DFT results

- aqueous oxidation of the Si-Si bond of Si(OH)-Si across the dimer of a nine-atom cage cut from Si(100) and capped with H (a cluster model of silicon) by peracetic acid, with 3 extra water molecules treated explicitly, 1 mol L⁻¹ etchant, oxidation via a multistep mechanism: PBE0-D3(BJ)/SMD//B3LYP-D4 (remark: this method missed its lab check; the change with temperature is unreliable) common logarithm of the transition-state theory (TST) rate per bond per second in 1 molar etchant at 80 °C 0.6
- the reaction Ru(PhEt)(chd)* → Ru(cyclo[C(CH2CH2)CHCHCHCHCH])(chd)* + H* on Ru(10-15), PhEt: ethylbenzene, chd: 1,3-cyclohexadiene: RPBE//rev-vdW-DF2 (remark: a bond is so stretched that an adsorbate may be little more than its pieces) barrier height from the adsorbed reactant to the transition state 0.62 eV
- gas-phase addition pathway from MoOCl3 + BH3 to MoH(BH2O)Cl3: ωB97X-V B–H distance in the product (broken bond) 2.90 Å, Mayer bond order between the formerly bonded B and H atoms in the product 0.00, newly formed Mo–H bond distance in the product 1.64 Å, Mayer bond order (MBO) of the newly formed Mo–H bond in the product 0.92, newly formed B–O bond distance in the product 1.33 Å, Mayer bond order (MBO) of the newly formed B–O bond in the product 1.35
- electron-induced dipolar dissociation of gaseous GaF2(OH) into F⁻ and GaF(OH)⁺: ωB97M-V//ωB97X-D3(BJ) (remark: not checked against measurements) thermodynamic energy threshold E_thr at 0 K 10.33 eV
- amorphous oxide of In and Zn in the atomic ratio 1:1, In atom (neighbours O at 2.07, 2.12, 2.24, 2.29, 2.29 and 2.42 Å; nearest metal Zn at 3.14 Å; 4.12 Å from the defect) at an O vacancy (charge +1; the missing O was bonded to 1 In and 2 Zn; nearest metals Zn at 1.8 Å, In at 2.0 Å, Zn at 2.3 Å, Zn at 3.4 Å and Zn at 3.5 Å): LAK on r2SCAN geometries (remark: a learned potential made the glass; this form is never the stable one in HSE06) s-orbital spin population in the atom's PAW sphere 0.001 electrons, on-site p spin magnetisation within the PAW radius 0.001 electrons, d-projected spin population within the atomic PAW sphere 0.001 electrons
- Cr3Si-type Mo3Al, (001) surface orientation, in-plane transport direction orthogonal to [100], no grain boundaries, purely diffuse surface scattering: r2SCAN + a Boltzmann size-effect model (remark: not checked against measurements; its bulk resistivity comes from a calculation that missed its lab check) electrical resistivity as a 5 nm thin film at 295 K 41.8 uOhm cm, electrical resistivity as a 10 nm thin film at 295 K 31.1 uOhm cm, electrical resistivity as a 20 nm thin film at 295 K 25.7 uOhm cm
- Mo monomer at an A step (square microfacet) on Rh(111): RPBE (remark: the same calculation in r2SCAN+rVV10 missed its lab check on metal adatoms; the adatom is metastable, as it's lower once it enters or rearranges the surface) adatom adsorption energy at the lower step edge, referenced to the isolated atom (negative if bound) -5.409 eV
- Cu(100) with one Cu atom 5.4 Å below the surface replaced by Ni: rev-vdW-DF2 (remark: this method missed its lab check on pure metals) substitutional defect formation energy E_f (μ_Ni from ferromagnetic bulk Ni, μ_Cu from bulk Cu) -0.03 eV